## Ge2Sb2Se5 (P-3m1), holes
r²SCAN + SOC results
remark: The undoped crystal's own electrons and holes change the coefficient by 10 μV/K or more up to 10²⁰ per cm³ at 300 K, up to 10²⁰ at 600 K and up to 10²⁰ at 900 K, and the second set's often at heavier doping and lower temperature too. Those values, of which some even have their sign reversed, hang on the overlap, and on giving electrons and holes the same relaxation time. r2SCAN can close a real gap. HSE06 gives these bands no gap
Seebeck coefficient at 600 K (doping 1e+18 per cm³): -18 μV/K
Seebeck coefficient at 600 K (doping 1e+19 per cm³): -15 μV/K
Seebeck coefficient at 600 K (doping 1e+20 per cm³): 16 μV/K
Seebeck coefficient at 600 K (doping 1e+21 per cm³): 25 μV/K

## BiY3O3 (C2/m), holes
r²SCAN + SOC results
remark: The undoped crystal's own electrons and holes change the coefficient by 10 μV/K or more up to 10¹⁹ per cm³ at 600 K and up to 10¹⁹ at 900 K, and the second set's often at heavier doping and lower temperature too. Those values hang on the gap, and on giving electrons and holes the same relaxation time. r2SCAN usually makes a gap too narrow. HSE06 gives these bands a gap of 0.70 eV
Seebeck coefficient at 600 K (doping 1e+18 per cm³): 393 μV/K
Seebeck coefficient at 600 K (doping 1e+19 per cm³): 389 μV/K
Seebeck coefficient at 600 K (doping 1e+20 per cm³): 215 μV/K
Seebeck coefficient at 600 K (doping 1e+21 per cm³): 58 μV/K

## double perovskite PtZnLa2O6, electrons
HSE06 + SOC results
Seebeck coefficient at 600 K (doping 1e+18 per cm³): -686 μV/K
Seebeck coefficient at 600 K (doping 1e+19 per cm³): -487 μV/K
Seebeck coefficient at 600 K (doping 1e+20 per cm³): -292 μV/K
Seebeck coefficient at 600 K (doping 1e+21 per cm³): -118 μV/K

## BaKPO4 (Pnma), electrons
HSE06 + SOC results
Seebeck coefficient at 600 K (doping 1e+18 per cm³): -488 μV/K
Seebeck coefficient at 600 K (doping 1e+19 per cm³): -293 μV/K
Seebeck coefficient at 600 K (doping 1e+20 per cm³): -120 μV/K

## MoO3-II (P2_1/m), holes
r²SCAN + SOC results
Seebeck coefficient at 600 K (doping 1e+18 per cm³): 746 μV/K
Seebeck coefficient at 600 K (doping 1e+19 per cm³): 548 μV/K
Seebeck coefficient at 600 K (doping 1e+20 per cm³): 349 μV/K
Seebeck coefficient at 600 K (doping 1e+21 per cm³): 155 μV/K

## Pd2BiLiO4 (P4/nmm), holes
r²SCAN + SOC results
remark: The undoped crystal's own electrons and holes change the coefficient by 10 μV/K or more up to 10¹⁸ per cm³ at 600 K and up to 10¹⁹ at 900 K, and the second set's often at heavier doping and lower temperature too. Those values, of which some even have their sign reversed, hang on the gap, and on giving electrons and holes the same relaxation time. r2SCAN usually makes a gap too narrow. HSE06 gives these bands a gap of 1.66 eV
Seebeck coefficient at 600 K (doping 1e+18 per cm³): 487 μV/K
Seebeck coefficient at 600 K (doping 1e+19 per cm³): 376 μV/K
Seebeck coefficient at 600 K (doping 1e+20 per cm³): 191 μV/K
Seebeck coefficient at 600 K (doping 1e+21 per cm³): 72 μV/K

## In2Ca4N (I4_1/amd), electrons
HSE06 + SOC results
Seebeck coefficient at 600 K (doping 1e+18 per cm³): 14 μV/K
Seebeck coefficient at 600 K (doping 1e+19 per cm³): 14 μV/K
Seebeck coefficient at 600 K (doping 1e+20 per cm³): 14 μV/K
Seebeck coefficient at 600 K (doping 1e+21 per cm³): 17 μV/K

## Ca2AgTaO6 (P21/m), electrons
r²SCAN + SOC results
remark: The undoped crystal's own electrons and holes change the coefficient by 10 μV/K or more up to 10¹⁸ per cm³ at 600 K and up to 10¹⁹ at 900 K, and the second set's often at heavier doping and lower temperature too. Those values hang on the gap, and on giving electrons and holes the same relaxation time. r2SCAN usually makes a gap too narrow. HSE06 gives these bands a gap of 1.67 eV
Seebeck coefficient at 600 K (doping 1e+18 per cm³): -647 μV/K
Seebeck coefficient at 600 K (doping 1e+19 per cm³): -482 μV/K
Seebeck coefficient at 600 K (doping 1e+20 per cm³): -289 μV/K
Seebeck coefficient at 600 K (doping 1e+21 per cm³): -125 μV/K

## 8H-SiC (P63mc), electrons
r²SCAN + SOC results
Seebeck coefficient at 600 K (doping 1e+18 per cm³): -579 μV/K
Seebeck coefficient at 600 K (doping 1e+19 per cm³): -382 μV/K
Seebeck coefficient at 600 K (doping 1e+20 per cm³): -197 μV/K
Seebeck coefficient at 600 K (doping 1e+21 per cm³): -59 μV/K

## Al2GeS (I-42d), holes
HSE06 + SOC results
Seebeck coefficient at 600 K (doping 1e+18 per cm³): 749 μV/K
Seebeck coefficient at 600 K (doping 1e+19 per cm³): 551 μV/K
Seebeck coefficient at 600 K (doping 1e+20 per cm³): 357 μV/K
Seebeck coefficient at 600 K (doping 1e+21 per cm³): 185 μV/K

## gamma-In2Se3 (P61), electrons
r²SCAN + SOC results
Seebeck coefficient at 600 K (doping 1e+18 per cm³): -349 μV/K
Seebeck coefficient at 600 K (doping 1e+19 per cm³): -169 μV/K
Seebeck coefficient at 600 K (doping 1e+20 per cm³): -52 μV/K

## Bi3TeO9B (P6_3), electrons
HSE06 + SOC results
Seebeck coefficient at 600 K (doping 1e+18 per cm³): -593 μV/K
Seebeck coefficient at 600 K (doping 1e+19 per cm³): -395 μV/K
Seebeck coefficient at 600 K (doping 1e+20 per cm³): -204 μV/K
Seebeck coefficient at 600 K (doping 1e+21 per cm³): -49 μV/K

## AlBiS3 (P2_1/c), electrons
HSE06 + SOC results
Seebeck coefficient at 600 K (doping 1e+18 per cm³): -717 μV/K
Seebeck coefficient at 600 K (doping 1e+19 per cm³): -518 μV/K
Seebeck coefficient at 600 K (doping 1e+20 per cm³): -320 μV/K
Seebeck coefficient at 600 K (doping 1e+21 per cm³): -125 μV/K

## Ba4O3F2 (C2/m), holes
r²SCAN + SOC results
remark: The holes are so heavy that they may hop rather than move in bands, which the calculation assumes
Seebeck coefficient at 600 K (doping 1e+18 per cm³): 767 μV/K
Seebeck coefficient at 600 K (doping 1e+19 per cm³): 569 μV/K
Seebeck coefficient at 600 K (doping 1e+20 per cm³): 370 μV/K
Seebeck coefficient at 600 K (doping 1e+21 per cm³): 168 μV/K

## CuBiSrSe3 (P2_1/m), holes
HSE06 + SOC results
Seebeck coefficient at 600 K (doping 1e+18 per cm³): 657 μV/K
Seebeck coefficient at 600 K (doping 1e+19 per cm³): 461 μV/K
Seebeck coefficient at 600 K (doping 1e+20 per cm³): 260 μV/K
Seebeck coefficient at 600 K (doping 1e+21 per cm³): 52 μV/K

## BaZnZr2N4 (Cmcm), holes
HSE06 + SOC results
Seebeck coefficient at 600 K (doping 1e+18 per cm³): 696 μV/K
Seebeck coefficient at 600 K (doping 1e+19 per cm³): 498 μV/K
Seebeck coefficient at 600 K (doping 1e+20 per cm³): 302 μV/K
Seebeck coefficient at 600 K (doping 1e+21 per cm³): 126 μV/K

## omeiite (OsAs2), electrons
HSE06 + SOC results
Seebeck coefficient at 600 K (doping 1e+18 per cm³): -636 μV/K
Seebeck coefficient at 600 K (doping 1e+19 per cm³): -439 μV/K
Seebeck coefficient at 600 K (doping 1e+20 per cm³): -250 μV/K
Seebeck coefficient at 600 K (doping 1e+21 per cm³): -115 μV/K

## CdBaSbF (P4/nmm), electrons
HSE06 + SOC results
Seebeck coefficient at 600 K (doping 1e+18 per cm³): -447 μV/K
Seebeck coefficient at 600 K (doping 1e+19 per cm³): -255 μV/K
Seebeck coefficient at 600 K (doping 1e+20 per cm³): -83 μV/K

## Sr3YB3O9 (R-3), electrons
HSE06 + SOC results
Seebeck coefficient at 600 K (doping 1e+18 per cm³): -499 μV/K
Seebeck coefficient at 600 K (doping 1e+19 per cm³): -304 μV/K
Seebeck coefficient at 600 K (doping 1e+20 per cm³): -128 μV/K

## NaCa2IO6 (P21/c), electrons
r²SCAN + SOC results
Seebeck coefficient at 600 K (doping 1e+18 per cm³): -544 μV/K
Seebeck coefficient at 600 K (doping 1e+19 per cm³): -347 μV/K
Seebeck coefficient at 600 K (doping 1e+20 per cm³): -164 μV/K
Seebeck coefficient at 600 K (doping 1e+21 per cm³): -47 μV/K

## HfCaGe2O7 (C2), electrons
r²SCAN + SOC results
Seebeck coefficient at 600 K (doping 1e+18 per cm³): -485 μV/K
Seebeck coefficient at 600 K (doping 1e+19 per cm³): -290 μV/K
Seebeck coefficient at 600 K (doping 1e+20 per cm³): -118 μV/K

## Cd4SeS3 (Pmn2_1), holes
r²SCAN + SOC results
Seebeck coefficient at 600 K (doping 1e+18 per cm³): 660 μV/K
Seebeck coefficient at 600 K (doping 1e+19 per cm³): 463 μV/K
Seebeck coefficient at 600 K (doping 1e+20 per cm³): 272 μV/K
Seebeck coefficient at 600 K (doping 1e+21 per cm³): 116 μV/K

## Sb2S3 (P2_1/c), electrons
r²SCAN + SOC results
Seebeck coefficient at 600 K (doping 1e+18 per cm³): -630 μV/K
Seebeck coefficient at 600 K (doping 1e+19 per cm³): -433 μV/K
Seebeck coefficient at 600 K (doping 1e+20 per cm³): -246 μV/K
Seebeck coefficient at 600 K (doping 1e+21 per cm³): -106 μV/K

## Cd2TeSe (P3m1), electrons
r²SCAN + SOC results
remark: The undoped crystal's own electrons and holes change the coefficient by 10 μV/K or more up to 10¹⁸ per cm³ at 900 K, and the second set's often at heavier doping and lower temperature too. Those values hang on the gap, and on giving electrons and holes the same relaxation time. r2SCAN usually makes a gap too narrow. HSE06 gives these bands a gap of 0.78 eV
Seebeck coefficient at 600 K (doping 1e+18 per cm³): -288 μV/K
Seebeck coefficient at 600 K (doping 1e+19 per cm³): -128 μV/K